{"formula": "BeAgGaS3", "sg": "P-1", "case": "(100) surface, 14.6 Å film", "xc": "DFT (LDA)", "electron affinity χ [eV]": 5.55}
{"formula": "MgIn2HfO6", "sg": "P-3m1", "case": "Sb substituting for Mg, 1 in 4", "xc": "DFT-r2SCAN", "a-axis length [Å]": 3.503, "cell length c [Å]": 12.17, "average distance from the impurity site to the 6 nearest atoms [Å]": 2.341, "volumetric strain based on volume per atom [%]": 2.119}
{"formula": "alpha-cristobalite SiO2", "xc": "revPBE", "calculated width of the largest electronic gap close to EF [eV]": 5.978, "calculated E_LUMO − E_HOMO [eV]": 5.978, "observed": "SiO2 (amorphous): band gap 8.9 eV (approximate)"}
{"formula": "Li2SnN2(10-11) slab", "sg": "P-3m1, #164", "case": "film thickness 5.0 Å", "xc": "DFT-PBEsol", "average nearest-neighbour interatomic distance [Å]": 2.075, "separation of the film's two opposite outermost atomic planes [Å]": 4.374, "minimum nearest-neighbour distance [Å]": 1.960}
{"formula": "YNi2B2C", "sg": "I4/mmm", "case": "(100) surface, 5.3 Å film", "xc": "DFT-PBEsol", "WF [eV]": 4.14}
{"formula": "PbGe(110) slab", "sg": "F-43m, #216", "case": "film thickness 11.4 Å", "xc": "PBEsol+D3", "WF [eV]": 4.36}
{"formula": "ZrTa4C5", "sg": "C2/m, #12", "case": "neutral C-site vacancy (next to 5 Ta and 1 Zr), 30-atom supercell, elemental reference states", "xc": "MACE-MPA-0 (machine-learned potential)", "ΔEf [eV]": 0.65}
{"formula": "γ-Ca3P2O8", "xc": "DFT-PBEsol", "average electron effective mass [m_e]": 0.53}